Simulation summary

According to r2SCAN with semicore states, a Zn atom (bonded to 4 O at 1.94 to 2.15 Å) in amorphous ternary oxide containing gallium and zinc in a mole ratio of 1 to 5 (defect-free, melt-quenched sample 3) (remark: such values missed their lab check; a learned potential made the glass) has a quadrupole coupling C_Q of ⁶⁷Zn of 16.9 MHz.
At the HSE06 on r2SCAN geometries level, a Zn atom (bonded to 5 O; 3.90 Å from the defect) at an O vacancy holding two H (charge 0; as two H on metals; the missing O was bonded to 3 In and 1 Zn; nearest metals In at 2.0 Å, Zn at 2.3 Å, In at 2.5 Å, In at 2.5 Å and Zn at 2.6 Å) in a-InGaZnO (In:Ga:Zn = 2:1:3) (remark: such values missed their lab check; a learned potential made the glass) shows a quadrupole coupling C_Q of ⁶⁷Zn of -7.0 MHz.
At the DFT-r2SCAN level, a Zn atom (bonded to 3 O; to 4 O without the defect; 2.32 Å from the defect) at interstitial H (charge -1; as a hydroxyl; nearest metals Zn at 2.2 Å, Zn at 2.3 Å, Zn at 2.4 Å, Zn at 2.4 Å and Zn at 2.5 Å) in amorphous ternary oxide containing indium and zinc in a mole ratio of 1 to 5 (remark: such values missed their lab check; a learned potential made the glass; metals trap two of the electrons, and in HSE06 such forms are almost never as stable as charge +1; includes a lasting rearrangement of the glass) shows a quadrupole coupling C_Q of ⁶⁷Zn of -19.0 MHz and a field-gradient asymmetry η of 0.40.
According to LAK on r2SCAN geometries, a Zn atom (bonded to 4 O; 3.52 Å from the defect) at an O vacancy holding one H (charge -1; as H on metal; the missing O was bonded to 2 In and 2 Zn; nearest metals In at 1.9 Å, Zn at 2.1 Å, Zn at 2.1 Å, In at 2.2 Å and Zn at 3.5 Å) in amorphous ternary oxide containing indium and zinc in a mole ratio of 1 to 2 (remark: such values missed their lab check; a learned potential made the glass; it may ionize in a larger cell; metals trap two of the electrons, and in HSE06 such forms are almost never as stable as charge +1; the sign means little, as η is near 1) has a quadrupole coupling C_Q of ⁶⁷Zn of 19.9 MHz.
According to HSE06 on r2SCAN geometries, a Zn atom (bonded to 4 O; 3.47 Å from the defect) at interstitial H (charge +1; as a hydroxyl; nearest metals Ga at 2.5 Å, In at 2.6 Å, In at 2.7 Å, Ga at 2.9 Å and Zn at 3.0 Å) in a-InGaZnO (In:Ga:Zn = 1:1:2) (remark: such values missed their lab check; a learned potential made the glass) has a quadrupole coupling C_Q of ⁶⁷Zn of -19.8 MHz.
According to LAK on r2SCAN geometries, a Zn atom (bonded to 3 O; to 4 O without the defect; 3.50 Å from the defect) at an O vacancy with one H 2.1 Å away (charge -1; as H on metal; the missing O was bonded to 2 In and 1 Ga; the metals nearest to the vacant site are Ga at 1.5 Å, In at 1.7 Å, In at 2.3 Å, Ga at 3.8 Å and In at 3.9 Å) in a-InGaZnO (In:Ga:Zn = 2:1:1) (remark: such values missed their lab check; a learned potential made the glass; metals trap two of the electrons, and in HSE06 such forms are almost never as stable as charge +1) has a quadrupole coupling C_Q of ⁶⁷Zn of 49.1 MHz.
At the LAK on r2SCAN geometries level, a Zn atom (bonded to 4 O; 2.21 Å from the defect) at an O vacancy holding two H (charge 0; as two H on metals; the missing O was bonded to 4 Zn; nearest metals Zn at 1.9 Å, Zn at 1.9 Å, Zn at 1.9 Å, Zn at 2.2 Å and Ga at 3.5 Å) in a-InGaZnO (In:Ga:Zn = 5:1:6) (remark: such values missed their lab check; a learned potential made the glass) shows a quadrupole coupling C_Q of ⁶⁷Zn of 36.1 MHz.
According to HSE06 on r2SCAN geometries, a Zn atom (bonded to 3 O and 1 H; to 4 O without the defect; 1.65 Å from the defect) at an O vacancy with one H 2.9 Å away (charge -1; as H on metal; the missing O was bonded to 1 Ga and 2 Zn; the metals nearest to the vacant site are Ga at 1.5 Å, Zn at 1.7 Å, Zn at 1.8 Å, Zn at 2.7 Å and Ga at 3.3 Å) in a-InGaZnO (In:Ga:Zn = 1:3:6) (remark: such values missed their lab check; a learned potential made the glass; metals trap two of the electrons, and in HSE06 such forms are almost never as stable as charge +1) has a quadrupole coupling C_Q of ⁶⁷Zn of 19.2 MHz.
According to LAK on r2SCAN geometries, a Zn atom (bonded to 4 O; to 5 O without the defect; 2.40 Å from the defect) at an O vacancy (charge +2; the missing O was bonded to 1 In and 3 Zn; nearest metals Zn at 1.9 Å, Zn at 2.4 Å, Zn at 2.4 Å, In at 2.6 Å and Zn at 3.1 Å) in a-InGaZnO (In:Ga:Zn = 2:1:2) (remark: such values missed their lab check; a learned potential made the glass) has a quadrupole coupling C_Q of ⁶⁷Zn of -18.8 MHz.
According to LAK on r2SCAN geometries, a Zn atom (bonded to 4 O at 1.85 to 2.21 Å) in amorphous ternary oxide containing indium and zinc in a mole ratio of 1 to 3 (defect-free, melt-quenched sample 6) (remark: such values missed their lab check; a learned potential made the glass) has a quadrupole coupling C_Q of ⁶⁷Zn of -37.9 MHz.
At the r2SCAN with semicore states level, a Zn atom (bonded to 4 O at 1.95 to 2.10 Å) in a-InGaZnO (In:Ga:Zn = 5:1:3) (defect-free, melt-quenched sample 6) (remark: such values missed their lab check; a learned potential made the glass) shows a quadrupole coupling C_Q of ⁶⁷Zn of 19.3 MHz.
According to DFT-r2SCAN, a Zn atom (bonded to 5 O; 2.18 Å from the defect) at an O vacancy holding two H (charge +2; as one H on metal and a hydroxyl; the missing O was bonded to 1 In, 1 Ga and 1 Zn; nearest metals Ga at 2.0 Å, In at 2.2 Å, Zn at 2.2 Å, Ga at 3.2 Å and Ga at 3.8 Å) in a-InGaZnO (In:Ga:Zn = 1:4:1) (remark: such values missed their lab check; a learned potential made the glass) has a quadrupole coupling C_Q of ⁶⁷Zn of 19.7 MHz and a field-gradient asymmetry η of 0.74.
At the LAK on r2SCAN geometries level, a Zn atom (bonded to 5 O; 3.63 Å from the defect) at an O vacancy (charge +2; the missing O was bonded to 4 In; nearest metals In at 2.4 Å, In at 2.4 Å, In at 2.7 Å, In at 2.9 Å and Zn at 3.6 Å) in amorphous In-Zn oxide (In:Zn = 2:1) (remark: such values missed their lab check; a learned potential made the glass) shows a quadrupole coupling C_Q of ⁶⁷Zn of 29.5 MHz.
At the r2SCAN with semicore states level, a Zn atom (bonded to 5 O at 1.93 to 2.29 Å) in amorphous ternary oxide containing gallium and zinc in a mole ratio of 1 to 1 (defect-free, melt-quenched sample 5) (remark: such values missed their lab check; a learned potential made the glass; the sign means little, as η is near 1) shows a quadrupole coupling C_Q of ⁶⁷Zn of -22.8 MHz.
According to DFT-r2SCAN, a Zn atom (bonded to 4 O; 3.67 Å from the defect) at an O vacancy with one H 4.4 Å away (charge -1; as H on metal; the missing O was bonded to 3 In; the metals nearest to the vacant site are In at 1.5 Å, In at 2.2 Å, Ga at 2.5 Å, In at 2.7 Å and In at 3.5 Å) in a-InGaZnO (In:Ga:Zn = 3:1:2) (remark: such values missed their lab check; a learned potential made the glass; it may ionize in a larger cell; metals trap two of the electrons, and in HSE06 such forms are almost never as stable as charge +1; includes a lasting rearrangement of the glass) has a quadrupole coupling C_Q of ⁶⁷Zn of -12.5 MHz and a field-gradient asymmetry η of 0.87.
At the DFT-r2SCAN level, a Zn atom (bonded to 4 O; 3.84 Å from the defect) at an O vacancy holding one H (charge +1; as H on metal; the missing O was bonded to 1 In and 2 Ga; nearest metals Ga at 1.6 Å, Ga at 2.8 Å, In at 2.8 Å, In at 2.9 Å and Zn at 3.2 Å) in a-InGaZnO (In:Ga:Zn = 1:2:1) (remark: such values missed their lab check; a learned potential made the glass; the sign means little, as η is near 1) shows a quadrupole coupling C_Q of ⁶⁷Zn of -14.6 MHz and a field-gradient asymmetry η of 0.90.
According to DFT-r2SCAN, a Zn atom (bonded to 4 O; 3.75 Å from the defect) at interstitial H (charge -1; as H on metal; nearest metals Zn at 1.6 Å, Zn at 1.7 Å, In at 3.3 Å, Zn at 3.5 Å and In at 3.6 Å) in amorphous ternary oxide containing indium and zinc in a mole ratio of 1 to 1 (remark: such values missed their lab check; a learned potential made the glass; usually not the lowest form at this charge) has a quadrupole coupling C_Q of ⁶⁷Zn of 17.5 MHz and a field-gradient asymmetry η of 0.58.
At the LAK on r2SCAN geometries level, a Zn atom (bonded to 4 O; 1.84 Å from the defect) at an O vacancy (charge +2; the missing O was bonded to 1 Ga and 2 Zn; nearest metals Zn at 1.8 Å, Ga at 1.9 Å, Zn at 2.2 Å, Ga at 3.1 Å and Zn at 3.4 Å) in amorphous ternary oxide containing gallium and zinc in a mole ratio of 1 to 2 (remark: such values missed their lab check; a learned potential made the glass; includes a lasting rearrangement of the glass) shows a quadrupole coupling C_Q of ⁶⁷Zn of 14.0 MHz.
According to LAK on r2SCAN geometries, a Zn atom (bonded to 4 O; 3.13 Å from the defect) at interstitial H (charge -1; as H on metal; nearest metals Zn at 1.6 Å, Zn at 1.7 Å, Zn at 2.8 Å, Ga at 3.0 Å and Zn at 3.1 Å) in amorphous Ga-Zn oxide (Ga:Zn = 2:1) (remark: such values missed their lab check; a learned potential made the glass; usually not the lowest form at this charge) has a quadrupole coupling C_Q of ⁶⁷Zn of 23.0 MHz.
At the DFT-r2SCAN level, a Zn atom (bonded to 4 O; 3.92 Å from the defect) at interstitial H (charge -1; as H on metal; nearest metals Zn at 1.6 Å, Zn at 1.7 Å, In at 2.9 Å, In at 2.9 Å and Zn at 3.0 Å) in a-InGaZnO (In:Ga:Zn = 1:1:4) (remark: such values missed their lab check; a learned potential made the glass; usually not the lowest form at this charge) shows a quadrupole coupling C_Q of ⁶⁷Zn of -18.8 MHz and a field-gradient asymmetry η of 0.43.
At the DFT-r2SCAN level, a Zn atom (bonded to 5 O; 3.65 Å from the defect) at interstitial H (charge -1; as H on metal; nearest metals In at 1.9 Å, In at 2.0 Å, Zn at 2.7 Å, In at 2.9 Å and In at 3.5 Å) in amorphous ternary oxide containing indium and zinc in a mole ratio of 5 to 1 (remark: such values missed their lab check; a learned potential made the glass; usually not the lowest form at this charge; includes a lasting rearrangement of the glass; the sign means little, as η is near 1) shows a quadrupole coupling C_Q of ⁶⁷Zn of 23.4 MHz and a field-gradient asymmetry η of 0.94.
According to DFT-r2SCAN, a Zn atom (bonded to 4 O; 2.86 Å from the defect) at an O vacancy (charge +2; the missing O was bonded to 2 Ga and 1 Zn; nearest metals Zn at 2.1 Å, Ga at 2.4 Å, Zn at 2.9 Å, Ga at 2.9 Å and In at 3.1 Å) in non-crystalline InGaZnO$_4$ (remark: such values missed their lab check; a learned potential made the glass) has a quadrupole coupling C_Q of ⁶⁷Zn of -14.7 MHz and a field-gradient asymmetry η of 0.39.
At the DFT-r2SCAN level, a Zn atom (bonded to 5 O; to 4 O without the defect; 2.44 Å from the defect) at interstitial H (charge -1; as a hydroxyl; nearest metals Zn at 2.4 Å, Ga at 2.6 Å, In at 2.7 Å, In at 2.8 Å and Ga at 3.0 Å) in a-InGaZnO (In:Ga:Zn = 2:3:1) (remark: such values missed their lab check; a learned potential made the glass; it may ionize in a larger cell; metals trap two of the electrons, and in HSE06 such forms are almost never as stable as charge +1) shows a quadrupole coupling C_Q of ⁶⁷Zn of -26.8 MHz and a field-gradient asymmetry η of 0.86.